Calculated properties

1. HfZrN2Cl2 in C2/m: PBE+D3(BJ) mean spacing of the layers 9.175 Å
2. W2S3Se in Pm, monoclinic: r²SCAN+D3(BJ) mean spacing of the layers 6.304 Å
3. Sn2S2SeTe in Cm, monoclinic: rVV10 mean spacing of the layers 6.115 Å
4. HfVTe4 in P2/m: PBE+D3(BJ) mean spacing of the layers 6.424 Å
5. Sn2TiSe6 in C2/m, monoclinic: PBE+D3(BJ) mean spacing of the layers 5.830 Å
6. Bi2O2ClBr in P21/m, monoclinic: PBE+D3(BJ) mean spacing of the layers 7.737 Å
7. Bi2Sb2SeTe5 in Pm, monoclinic: r²SCAN+D3(BJ) mean spacing of the layers 10.28 Å
8. SnPb2O3 in P21/m, monoclinic: rev-vdW-DF2 mean spacing of the layers 4.996 Å
9. VTaSnS6 in P312, trigonal, freestanding sheet, 2 monolayers: PBE+D3(BJ) mean spacing of the layers 5.536 Å
10. MoNbS4 in Cm, monoclinic: PBE+D3(BJ) mean spacing of the layers 5.836 Å
11. BiSb3Se2Te4 in Cm, monoclinic: PBE+D3(BJ) mean spacing of the layers 9.812 Å
12. TiHfSe2Te2 in Pm, monoclinic: r²SCAN+D3(BJ) mean spacing of the layers 6.444 Å
13. InS in C2/m: PBE+D3(BJ) mean spacing of the layers 3.962 Å
14. ZrSnS4 in P2/m: PBE+D3(BJ) mean spacing of the layers 5.703 Å
15. ZrPtS2Se2 in Pm: PBE+D3(BJ) mean spacing of the layers 5.766 Å
16. MoO3-II: r²SCAN+rVV10 mean spacing of the layers 6.880 Å
17. ZnCdCl4 in C2/m, monoclinic: PBE+D3(BJ) mean spacing of the layers 5.814 Å
18. BiInSb2Te6 in Cm: PBE+D3(BJ) mean spacing of the layers 9.918 Å
19. VHfSe4 in C2/m, monoclinic: rev-vdW-DF2 mean spacing of the layers 6.102 Å
20. CaH4CdO4 in P2/m, monoclinic: PBE+D3(BJ) mean spacing of the layers 4.699 Å
21. ZrHf2S4Se2 in C2/m, monoclinic: PBE+D3(BJ) mean spacing of the layers 5.879 Å
22. ZrHf2S2Se4 in Cm, monoclinic: r²SCAN+D3(BJ) mean spacing of the layers 6.112 Å
23. SnCuO2 in Cm: rev-vdW-DF2 mean spacing of the layers 9.586 Å
24. MoWS4 in Cm, monoclinic: PBE+D3(BJ) mean spacing of the layers 6.010 Å